Sc5Se8 (C2/m) was studied in r²SCAN+rVV10, where its ħω_p (intraband, unscreened) equals 2.05 eV, its minimum unscreened plasma energy over polarizations equals 1.64 eV, its lowest plasmon excitation energy equals 1.01 eV, its above-plasmon transparency window width equals 0.00 eV, its solar absorptance αs (opaque) equals 73 % and its luminous transmittance of a 10 nm thick film equals 65 %. Ge2IrRuY (I-4m2) was studied in r²SCAN, where its ħω_p (intraband, unscreened) equals 4.77 eV, its minimum unscreened plasma energy over polarizations equals 3.95 eV, its lowest plasmon excitation energy equals 18.15 eV, its solar absorptance αs (opaque) equals 49 %, its luminous transmittance of a 10 nm thick film equals 30 % and its hyperbolic bandwidth equals 0.00 eV. TlAmS2 (R-3m) was studied in r²SCAN+rVV10, where its ħω_p (intraband, unscreened) equals 1.58 eV, its minimum unscreened plasma energy over polarizations equals 0.08 eV, its lowest plasmon excitation energy equals 8.49 eV, its interband threshold energy Eib equals 0.42 eV, its solar absorptance αs (opaque) equals 74 % and its luminous transmittance of a 10 nm thick film equals 58 %. Within r²SCAN, AuLa2Mg4Rh (Amm2) is found to have a ħω_p (intraband, unscreened) of 2.96 eV, a minimum unscreened plasma energy over polarizations of 2.17 eV, a lowest plasmon excitation energy of 11.10 eV, a plasmonic figure of merit −ε′/ε″ at 633 nm of 0.16, a solar absorptance αs (opaque) of 39 % and a luminous transmittance of a 10 nm thick film of 25 %. CuIrPdTi (F-43m) was studied in r²SCAN, where its ħω_p (intraband, unscreened) equals 3.35 eV, its lowest plasmon excitation energy equals 12.83 eV, its solar absorptance αs (opaque) equals 39 %, its luminous transmittance of a 10 nm thick film equals 20 % and its avg. Im ε_inter for λ from 800 to 2500 nm equals 55. Within r²SCAN, In3Mg7 (C2/m) is found to have a ħω_p (intraband, unscreened) of 6.87 eV, a minimum unscreened plasma energy over polarizations of 6.70 eV, a lowest plasmon excitation energy of 11.41 eV, a plasmonic figure of merit −ε′/ε″ at 633 nm of 1.8, a solar absorptance αs (opaque) of 16 % and a luminous transmittance of a 10 nm thick film of 17 %. Within r²SCAN, SrGa (Cmcm) is found to have a ħω_p (intraband, unscreened) of 2.96 eV, a minimum unscreened plasma energy over polarizations of 2.28 eV, a lowest plasmon excitation energy of 10.64 eV, a solar absorptance αs (opaque) of 53 %, a luminous transmittance of a 10 nm thick film of 38 % and a hyperbolic bandwidth of 0.00 eV. Au4Ge4Sr3 (Immm) was studied in r²SCAN, where its ħω_p (intraband, unscreened) equals 3.95 eV, its minimum unscreened plasma energy over polarizations equals 3.37 eV, its lowest plasmon excitation energy equals 12.43 eV, its solar absorptance αs (opaque) equals 46 %, its luminous transmittance of a 10 nm thick film equals 37 % and its hyperbolic bandwidth equals 0.22 eV. Within r²SCAN, Ni8Sc3Ti (R3m) is found to have a ħω_p (intraband, unscreened) of 2.78 eV, a minimum unscreened plasma energy over polarizations of 2.46 eV, a lowest plasmon excitation energy of 9.72 eV, a plasmonic figure of merit −ε′/ε″ at 633 nm of 0.80, a solar absorptance αs (opaque) of 33 % and a luminous transmittance of a 10 nm thick film of 23 %. MgPd4Pt (Cmmm) was studied in r²SCAN, where its ħω_p (intraband, unscreened) equals 4.53 eV, its minimum unscreened plasma energy over polarizations equals 4.22 eV, its plasmonic figure of merit −ε′/ε″ at 633 nm equals 0.66, its solar absorptance αs (opaque) equals 29 %, its luminous transmittance of a 10 nm thick film equals 22 % and its hyperbolic bandwidth equals 0.00 eV. YCoP (P63/mmc) was studied in r²SCAN, where its ħω_p (intraband, unscreened) equals 3.86 eV, its minimum unscreened plasma energy over polarizations equals 1.64 eV, its lowest plasmon excitation energy equals 17.19 eV, its plasmonic figure of merit −ε′/ε″ at 633 nm equals 0.45, its solar absorptance αs (opaque) equals 45 % and its luminous transmittance of a 10 nm thick film equals 44 %. Within r²SCAN+rVV10, InPSbSr2 (P21/m) is found to have a ħω_p (intraband, unscreened) of 1.92 eV, a minimum unscreened plasma energy over polarizations of 1.53 eV, a lowest plasmon excitation energy of 11.80 eV, a solar absorptance αs (opaque) of 68 %, a luminous transmittance of a 10 nm thick film of 47 % and a hyperbolic bandwidth of 0.00 eV. Within r²SCAN, Au7Ge2K4 (R-3m) is found to have a ħω_p (intraband, unscreened) of 2.60 eV, a minimum unscreened plasma energy over polarizations of 2.23 eV, a lowest plasmon excitation energy of 8.48 eV, a solar absorptance αs (opaque) of 55 %, a luminous transmittance of a 10 nm thick film of 32 % and a hyperbolic bandwidth of 0.00 eV. Within r²SCAN, Ca2Ge2Ru (C2/m) is found to have a ħω_p (intraband, unscreened) of 2.63 eV, a minimum unscreened plasma energy over polarizations of 1.97 eV, a lowest plasmon excitation energy of 15.01 eV, a solar absorptance αs (opaque) of 53 %, a luminous transmittance of a 10 nm thick film of 34 % and a hyperbolic bandwidth of 0.00 eV. Within r²SCAN, MoPt2 (I4/mmm) is found to have a ħω_p (intraband, unscreened) of 7.00 eV, a minimum unscreened plasma energy over polarizations of 4.92 eV, a lowest plasmon excitation energy of 13.14 eV, a plasmonic figure of merit −ε′/ε″ at 633 nm of 0.48, a solar absorptance αs (opaque) of 29 % and a luminous transmittance of a 10 nm thick film of 16 %. Within r²SCAN, ZrIrPdGa (F-43m) is found to have a ħω_p (intraband, unscreened) of 4.57 eV, a lowest plasmon excitation energy of 14.78 eV, a solar absorptance αs (opaque) of 47 %, a luminous transmittance of a 10 nm thick film of 35 % and an avg. Im ε_inter for λ from 800 to 2500 nm of 34.